Simulation summary

compound  symmetry  system  method  result
Ir8Rh2Co  C2/m  -  r²SCAN+rVV10  density of states within about 0.4 eV of the Fermi level 0.992 states/eV per atom; spin polarisation near the Fermi level 1.71 %; largest spin moment on one atom 1.935 μB
V4Mo4Cr  I4/mmm  (1 1 0) surface, t_film = 12.8 Å  r2SCAN  surface energy 2.75 J/m²